Calculated properties

the gas-phase reaction Ti(NMe2)3(NEt2) → Ti(NHEt)(NMe2)3 + C2H4; transition-state theory on r²SCAN-D4//PBE0-D3(BJ) (remark: not checked against measurements); log10 k∞ (s⁻¹) at 200 °C -15.8; log10 k∞ (s⁻¹) at 300 °C -10.8; log10 k∞ (s⁻¹) at 400 °C -7.2
gas-phase reaction Zr(NMe2)3(NEtMe) → Zr(NHMe)(NMe2)3 + C2H4; transition-state theory on r²SCAN-D4//PBE0-D3(BJ) (remark: not checked against measurements); log10 k∞ (s⁻¹) at 200 °C -16.1; log10 k∞ (s⁻¹) at 300 °C -10.9; log10 k∞ (s⁻¹) at 400 °C -7.3
gas-phase reaction PH2(OSiMe3) → PH + SiMe3(OH); transition-state theory on CCSD(T)//PBE0-D3(BJ) (remark: not checked against measurements; the products need a change of spin); log10 k∞ (s⁻¹) at 200 °C -16.8; log10 k∞ (s⁻¹) at 300 °C -11.5; log10 k∞ (s⁻¹) at 400 °C -7.7
gas-phase reaction Ti(NMe2)(OMe)3 → TiH(OMe)3 + MeN=CH2; transition-state theory on CCSD(T)//PBE0-D3(BJ) (remark: not checked against measurements); log10 k∞ (s⁻¹) at 200 °C -8.5; log10 k∞ (s⁻¹) at 300 °C -4.7; log10 k∞ (s⁻¹) at 400 °C -2.0